r2SCAN gives a (010)-oriented orthorhombic CsYZnTe₃ surface (Cmcm) a surface energy σ of 0.22 J/m².
r2SCAN gives tetragonal UCoC₂ (P4/nmm) a theoretical density of 12.07 g/cm^3, a signed distance to the hull of all other phases (positive above) of 29 meV atom⁻¹, a cohesive energy of 6.52 eV atom⁻¹ and a DOS at the Fermi level of 0.58 per eV per atom.
Boltzmann equation in r2SCAN gives LiLu2AgMg8S12 (C2) (temperature: 450) a lattice thermal conductivity (κxx + κyy + κzz)/3 at 450 K (r2SCAN, BTE) of 1.13 W/m·K, a lattice thermal conductivity along the least conductive direction at 450 K (BTE, r2SCAN) of 1.09 W/m·K, a max-to-min anisotropy ratio of the phonon thermal conductivity at 450 K from r²SCAN BTE calculations of 1.06 and a mean phonon Γ/ω at 450 K (r2SCAN BTE) of 6.80 %.
r2SCAN gives rhombohedral Cs₃Bi₂V₃O₁₂ (R3̄c) a theoretical density of 4.61 g/cm^3 and a cohesive energy of 4.96 eV atom⁻¹.
r2SCAN predicts that monoclinic Lu₂IBr₅ (C2) has a shear modulus G of 3 GPa and an elastic modulus of 7 GPa.
r2SCANh gives orthorhombic ZnAlON (I2₁2₁2₁) a net spin moment of 0.00 μB per atom.
HSE06 predicts that α-ruthenium tetraphosphide (P2₁/c) has a calculated smallest direct band-gap energy Eg,dir of 1.61 eV. Measurements on it find a band gap of 0.38 eV (r, CdP4 type, powder, 300 to 500 K, thermal gap, twice the resistivity activation energy, resistivity vs temperature).
r2SCAN gives TiMn2B4 (Immm) a net spin moment of 0.66 μB per atom.
HSE06 gives bixbyite In2O3 (Ia-3) a net spin moment of 0.00 μB per atom.
r2SCAN predicts that monoclinic lithium vanadium disulfide (C2/m) has a signed distance to the hull of all other phases (positive above) of -32 meV atom⁻¹.
PBEsol gives Sc4SiPS2 (I4/mmm) a net spin moment of 0.00 μB per atom.
r2SCAN predicts that orthorhombic TlCuHfS₃ (Pnma) has a net spin moment of 0.00 μB per atom.
r2SCAN predicts that Cr2C (Pnnm) has a theoretical density of 6.06 g/cm^3, a signed distance to the hull of all other phases (positive above) of 13 meV atom⁻¹, a cohesive energy of 4.85 eV atom⁻¹ and a DOS at the Fermi level of 0.30 per eV per atom.
r2SCAN+rVV10 with the gap of HSE06, with independent particles predicts that Sb4TeSe5 (R3m) has an optical constant k of the film at 365 nm of 4.11 and a Re(ñ) of the film at 365 nm of 2.51.
r2SCAN predicts that Si12BC11 (P3m1) has a shear modulus G of 157 GPa and an elastic modulus of 380 GPa.
r2SCAN+U predicts that TaV3O4(PO4)4 (I4) has a net spin moment of 0.00 μB per atom.